First-principles data

LDA run on Zr6GaBi2 (P-62m) finished: density of states within about 0.4 eV of the Fermi energy = 0.520 states/eV per atom
PBEsol run on Y4AsSe3 (Cmmm), point defect Te_Se (site 1 of 2), 1/12 substitution finished: density of states within about 0.4 eV of the Fermi energy = 0.405 states/eV per atom
SOGGA run on HfTa3C2 (P63/mmc), point defect O_i^0, simulation box of 48 atoms finished: density of states within about 0.4 eV of the Fermi energy = 0.549 states/eV per atom
HISS run on Y3Fe4Si4 (I-43m) finished: density of states within about 0.4 eV of the Fermi energy = 0.480 states/eV per atom
vdW-DF-cx run on HfZrMoZn (P4mm), point defect Zr_Zn^0, simulation box of 32 atoms finished: density of states within about 0.4 eV of the Fermi energy = 0.861 states/eV per atom
PBEsol run on TiGa3O6 (R3) finished: density of states within about 0.4 eV of the Fermi energy = 0.348 states/eV per atom, electron spin polarization in an energy window around EF = 88.75 %, largest atomic spin magnetic moment = 0.593 Bohr magnetons, ΔH_mix relative to Ga2O3 (R-3c) and Ti2O3 (R-3c) = 77.40 meV per atom
TASK run on SnSi4C2Ge3 (Cm) finished: density of states within about 0.4 eV of the Fermi energy = 0.118 states/eV per atom
vdW-DF2 run on Pt9CuZn2 (P4/mmm), point defect Au_Zn, dopant: Au, 12.5% finished: density of states within about 0.4 eV of the Fermi energy = 0.794 states/eV per atom